At the PBE level, ScCoSi2 [Pnma] shows a ρ_calc of 4.73 g/cm³, a formation energy ΔEcp relative to the most competing phases of 19 meV/atom, an energy of cohesion of 5.30 eV/atom and a total density of states (TDOS) at EF of 0.22 per eV per atom.

At the PBE level, Zn3Mn5O12 [P1] shows a ρ_calc of 5.49 g/cm³, a formation energy ΔEcp relative to the most competing phases of 12 meV/atom and an energy of cohesion of 4.61 eV/atom.

At the r²SCAN level, PdGeTeO6 [P312] shows a ρ_calc of 6.50 g/cm³, a formation energy ΔEcp relative to the most competing phases of 30 meV/atom and an energy of cohesion of 4.15 eV/atom.

In experiments on MnO2 (phase not stated), the cohesive energy is 1299.1 kJ/mol (enthalpy of atomisation at 298 K). In experiments on MnO2 (pyrolusite, P42/mnm), the density is 5 g/cm³. At the r²SCAN level, MnO2 [Pbcn] shows a ρ_calc of 5.33 g/cm³, a formation energy ΔEcp relative to the most competing phases of 15 meV/atom and an energy of cohesion of 4.96 eV/atom.